Computed values

Within DFT-r2SCAN, Mg₃Pd₃Ga (R-3m) is found to have a ρλ along the worst axis of 12.3 ×10⁻¹⁶ Ω m². FeCrTe₄ (P2/m) was studied in r2SCAN+rVV10, where its elastic modulus c46 equals 9.7 GPa. Within DFT-r2SCAN, Nb2Co3B2 (C2/m) is found to have a formation enthalpy of -0.42 eV/atom. TiNbSi (P-62m) was studied in DFT-r2SCAN, where its width of the hyperbolic region equals 0.00 eV and its average interband contribution to Im(ε) in the 800–2500 nm range equals 36. Within r2SCAN+rVV10, Rb2SnTe2Se (P-1) is found to have a CBM effective mass of 1.50 mₑ. La5Sn3N (P63/mcm) was studied in DFT-r2SCAN, where its electric field gradient (EFG) Vzz at tin nuclei equals 10.2 ×10²¹ V/m², its Sn quadrupolar asymmetry parameter ηQ equals 0.33, its electric field gradient (EFG) Vzz at nitrogen nuclei equals -0.08 ×10²¹ V/m², its N quadrupolar asymmetry parameter ηQ equals 0.00, its N NQCC (absolute value) equals 0.040 MHz and its max. NQR freq. (N) equals 0.030 MHz. Within DFT-r2SCAN, ScNiIn₂ (I4/mmm) is found to have a nearest-neighbour Ni–In distance of 2.65 Å, a nearest-neighbour Sc–Ni distance of 2.76 Å and a shortest In–In distance of 3.11 Å. Within DFT-r2SCAN, NbWB (Cmcm) is found to have a DOS at the Fermi level of 0.30 per eV per atom. ordered Ba₀.₂₅Sr₀.₇₅Ag (Pm) was studied in DFT-r2SCAN, where its elastic modulus c46 equals -0.4 GPa. Hf₂ZnIn (P4/mmm) was studied in DFT-r2SCAN, where its imaginary dielectric function ε2 (interband only) at 0.5 eV equals 57, its imaginary dielectric function ε2 (interband only) at 0.75 eV equals 32, its imaginary dielectric function ε2 (interband only) at 1 eV equals 34, its imaginary dielectric function ε2 (interband only) at 1.25 eV equals 27, its imaginary dielectric function ε2 (interband only) at 1.5 eV equals 21 and its imaginary dielectric function ε2 (interband only) at 2 eV equals 14. BiCoFeO5 (Pbam) was studied in r2SCAN+U, where its electron occupation of the 6s subshell per bismuth atom equals 1.6, its bismuth 6s band centre (filled states only, Fermi level at zero) equals -8.77 eV, its electron occupation of the 6p subshell per bismuth atom equals 1.2, its bismuth 6p band centre (filled states only, Fermi level at zero) equals -4.55 eV, its electron occupation of the 3d subshell per cobalt atom equals 7.1 and its cobalt 3d band centre (filled states only, Fermi level at zero) equals -2.66 eV. Within DFT-r2SCAN, Nd₂NF₃ (C2/m) (remark: 4f levels left out) is found to have an energy above hull (E_hull) of 0.0 meV per atom and a mass per unit volume of 6.38 g/cm³. Sc₇Zr₂ (Cmcm) was studied in DFT-r2SCAN, where its formation enthalpy equals 0.01 eV/atom. Within DFT-r2SCAN, Ca6Ag5Bi (Immm) is found to have an absorption cross section per particle volume (C_abs/V) for a small sphere immersed in water, 400 to 700 nm of 33 μm²/μm³ and an absorption cross section per particle volume (C_abs/V) for a small sphere immersed in water, 700 to 1350 nm of 7.8 μm²/μm³. C₁₇H₁₇ClN₂O₃ (P-1) was studied in r2SCAN + spin-orbit coupling, where its energy separation of the spin-split valence bands equals 0.00 meV, its valence-band spin-splitting strength αv equals 0.00 eV Å, its conduction-band spin splitting equals 0.00 meV and its spin-splitting coefficient αCB equals 0.00 eV Å. monoclinic Ba₂CuSi₂O₇ was studied in DFT-r2SCAN, where its formation enthalpy equals -2.80 eV/atom. Within DFT-r2SCAN, Sr₂Ir₄Ge₃As (P-4m2) is found to have an absorption cross section per particle volume (C_abs/V) for a small sphere immersed in water, 400 to 700 nm of 22 μm²/μm³ and an absorption cross section per particle volume (C_abs/V) for a small sphere immersed in water, 700 to 1350 nm of 5.3 μm²/μm³. Zr₄AuZnC₂ (P-6m2) was studied in DFT-r2SCAN, where its total DOS at the Fermi energy calculated with SOC equals 0.67 per eV per atom. TlPuGeS4 (P-1) was studied in DFT-HSE06, where its theoretical direct gap Eg^dir equals 2.53 eV. Within DFT-r2SCAN, Ca₂MnPt₃Ga₄ (P-4m2) is found to have a ρλ along the worst axis of 39.2 ×10⁻¹⁶ Ω m². BaSi₇P₁₀ (P1) was studied in DFT-r2SCAN, where its energy spacing of the two uppermost valence bands equals 0.34 eV. ZnCoO(PO4) (P-1) was studied in r2SCAN+U, where its mean net atomic charge of Zn from Bader analysis equals 1.42 e, its mean net atomic charge of Co from Bader analysis equals 1.73 e, its mean net atomic charge of P from Bader analysis equals 3.87 e and its mean net atomic charge of O from Bader analysis equals -1.40 e. Ti₂RhIr (Cmmm) was studied in DFT-r2SCAN, where its average interband contribution to Im(ε) in the 800–2500 nm range equals 20. La2Ni4AlGe3 (P-4m2) was studied in DFT-r2SCAN, where its real dielectric function ε1(633 nm) equals -1.5 and its ε2 at 633 nm equals 14.